- HfTaCSn in #156: PBEsol density 10.69 g/cm3, avg. NN distance r_NN 2.376 Å, lattice parameter a 3.265 Å, cell length c 16.50 Å, avg. 1NN shell distance (Hf site) 2.936 Å
- Zn3SeTe2 in P3m1, -2% biaxial strain in the (0001) plane: Stillinger-Weber (force field) strain energy 9.894 meV per atom, average in-plane stress (tensile positive) -3.251 GPa
- cubic HfO2: PBEsol (remark: doubtful: it includes the strain energy of another functional's geometry) heat of formation -3.68 eV/atom; vs experiment: HfO2 (monoclinic, P21/c): formation enthalpy -1113 kJ/mol (298 K)
- Ge3CO8 in #65, on the lattice of Si3CO8: r2SCAN theoretical smallest direct gap 2.676 eV